Simulation summary

Within binary-encounter-Bethe (BEB) theory on Hartree-Fock orbitals with an ωB97M-V threshold, gaseous BCl2(OiPr) (name: dichloro(isopropoxy)borane) (remark: not checked against measurements) is found to have a total electron-impact ionization cross section Q_ion(12 eV) of 0.0855 Å². Within binary-encounter-Bethe (BEB) theory on G0W0 levels//ωB97X-D3(BJ), gaseous In(OH)3 (name: trihydroxoindium) (remark: not checked against measurements) is found to have a total electron-impact ionization cross section Q_ion(12 eV) of 0.0858 Å², a total electron-impact ionization cross section Q_ion(15 eV) of 1.08 Å², a total electron-impact ionization cross section Q_ion(20 eV) of 3.01 Å², a total electron-impact ionization cross section Q_ion(30 eV) of 5.90 Å², a total electron-impact ionization cross section Q_ion(50 eV) of 9.00 Å² and a total electron-impact ionization cross section Q_ion(70 eV) of 10.1 Å². gaseous B(SiMe3)Cl2 (name: dichloro(trimethylsilyl)borane) was studied in binary-encounter-Bethe (BEB) theory on G0W0 levels//ωB97X-D3(BJ) (remark: not checked against measurements), where its total electron-impact ionization cross section Q_ion(12 eV) equals 0.515 Å², its total electron-impact ionization cross section Q_ion(15 eV) equals 2.79 Å², its total electron-impact ionization cross section Q_ion(20 eV) equals 8.19 Å², its total electron-impact ionization cross section Q_ion(30 eV) equals 15.5 Å², its total electron-impact ionization cross section Q_ion(50 eV) equals 20.9 Å² and its total electron-impact ionization cross section Q_ion(70 eV) equals 21.7 Å². gaseous GeMe(OH)3 (name: trihydroxy(methyl)germane) was studied in binary-encounter-Bethe (BEB) theory on G0W0 levels//ωB97X-D3(BJ) (remark: not checked against measurements), where its total electron-impact ionization cross section Q_ion(12 eV) equals 0.0633 Å², its total electron-impact ionization cross section Q_ion(15 eV) equals 0.946 Å², its total electron-impact ionization cross section Q_ion(20 eV) equals 3.44 Å², its total electron-impact ionization cross section Q_ion(30 eV) equals 7.30 Å², its total electron-impact ionization cross section Q_ion(50 eV) equals 10.8 Å² and its total electron-impact ionization cross section Q_ion(70 eV) equals 11.9 Å². gaseous ScCl3(CO) (name: carbonyltrichloroscandium) was studied in binary-encounter-Bethe (BEB) theory on G0W0 levels//ωB97X-D3(BJ) (remark: not checked against measurements), where its total electron-impact ionization cross section Q_ion(12 eV) equals 0.0619 Å², its total electron-impact ionization cross section Q_ion(15 eV) equals 2.41 Å², its total electron-impact ionization cross section Q_ion(20 eV) equals 6.21 Å², its total electron-impact ionization cross section Q_ion(30 eV) equals 11.4 Å², its total electron-impact ionization cross section Q_ion(50 eV) equals 15.5 Å² and its total electron-impact ionization cross section Q_ion(70 eV) equals 16.3 Å². gaseous PtCl2 (name: platinum dichloride) was studied in binary-encounter-Bethe (BEB) theory on G0W0 levels//ωB97X-D3(BJ) (remark: not checked against measurements), where its total electron-impact ionization cross section Q_ion(12 eV) equals 0.282 Å², its total electron-impact ionization cross section Q_ion(15 eV) equals 1.97 Å², its total electron-impact ionization cross section Q_ion(20 eV) equals 5.10 Å², its total electron-impact ionization cross section Q_ion(30 eV) equals 9.10 Å², its total electron-impact ionization cross section Q_ion(50 eV) equals 12.2 Å² and its total electron-impact ionization cross section Q_ion(70 eV) equals 12.8 Å².